Simulation summary

tetragonal CsPbBr$_2$Cl [P4/mmm], biaxial ε$_∥$ = -0.8%, (100) plane | WC | effective mass of electrons: 0.19 mₑ
NbW$_2$S$_6$, nanosheet | LDA | DOS within ~0.2 eV of E$_F$: 0.351 states/eV per atom
hexagonal Ti$_3$C$_2$Ta [P6$_3$/mmc] | LDA (remark: doubtful: it includes the strain energy of another functional's geometry) | formation enthalpy: -0.62 eV per atom
orthorhombic Nb$_3$Zn [Pmm2] | SevenNet-l3i5 (machine-learned potential) | V/N: 17.7 Å³/atom
cubic PtPdSi [F$\bar{4}$3m] | PBE | DOS within ~0.2 eV of E$_F$: 0.488 states/eV per atom | mean Fermi velocity ⟨v$_F$⟩: 6.203 10⁵ m/s
trigonal B$_3$SbN$_2$As$_2$ [P3m1] | GFN1-xTB (tight binding) | elastic modulus C$_{33}$: 223.1 GPa | elastic modulus C$_{44}$: 12.33 GPa | Voigt-Reuss-Hill Poisson ratio ν$_{VRH}$: 0.376
Sr2ZrTiO6 [Fm-3m] | PBE | energy difference ΔE with respect to the P4/mmm phase: -12.21 meV atom⁻¹
trigonal C$_3$Si [P3m1] | rVV10 | V/N: 8.3 Å³/atom
GeSiO4 [Cmmm], +2% biaxial strain in the (001) plane | PBEsol (remark: without LO-TO splitting) | highest-frequency Γ mode without LO–TO splitting: 835 cm^-1
monoclinic K$_4$RuIrO$_6$ [C2] | PBE | V/N: 14.4 Å³/atom
monoclinic HfZr$_3$Si$_4$ [Pm] | PBEsol | DOS within ~0.4 eV of E$_F$: 0.289 states/eV per atom
rhombohedral Hf$_2$Zr$_2$TiO$_{10}$ [R$\bar{3}$m] | SevenNet-l3i5 (machine-learned potential) | bulk modulus: 241 GPa
LaLuAl2O6 [I-42m] | r2SCAN | m$_h$* (harmonic average over directions): 1.114 mₑ
NiCuAl2 [P4/mmm] | PET-OMat-S (machine-learned potential) | lowest zone-center optical phonon frequency (negative if imaginary): 145.2 cm^-1
ZnGaAlO4 [Imma], +1.2% biaxial strain in the (001) plane | PBEsol | strain energy per atom: 2.061 meV atom⁻¹ | ⟨σ$_∥$⟩ (tension positive): 2.932 GPa
hexagonal Rh$_2$Al$_5$ [P6$_3$/mmc] | LAK | calculated bandgap: 0.00 eV